First-principles data

Within PBE+D3(BJ), the point defect Liᵢ (q = 0) in Al₂AsP (P3m1) (vs. pure elements, 36 atoms/cell) (remark: doubtful: it includes the strain energy of another functional's geometry) is found to have a formation energy E_f of 0.5 eV. The (0001) facet of corundum-type gallium sesquioxide (4.5-Å-thick slab) was studied in PBEsol, where its E_vac − E_VBM equals 6.2 eV. An isolated sheet of InGaSe₃ (R3m) (number of layers: 1) was studied in LDA (remark: doubtful), where its E_vac − E_VBM equals 6.3 eV. Within rev-vdW-DF2, the (010) facet of ZrTa₂C₃ (Pmmn) (4.6-Å-thick slab) is found to have a workfunction of 3.5 eV. The (010) facet of IrPd₂ (Cmmm) (11.6-Å-thick slab) was studied in PBEsol, where its near-Fermi-level density of states (DOS, window half-width ≈ 0.2 eV) equals 1.580 states/eV per atom. Within r2SCAN, rock salt tantalum(IV) carbide (Fm3̄m) (remark: doubtful: it includes the strain energy of another functional's geometry) is found to have a ΔE_f of -0.7 eV per atom. When it is measured, the formation enthalpy is -35 kcal/mol (298 K). Within HSE06@PBE, the point defect Vac_{Te} (q = 0) (site 1 of 3) in Cd₂Zn₄Se₃Te₃ (P3m1) (periodic cell with 36 atoms) is found to have a calculated largest spacing between adjacent energy levels near the Fermi level of 1.225 eV and a calculated ε(lowest unoccupied) − ε(highest occupied) of 1.225 eV. Within LDA, the (112̄0) facet of NiPd (R3̄m) (7.9-Å-thick slab) is found to have a net magnetization of 0.5 μ_B/atom.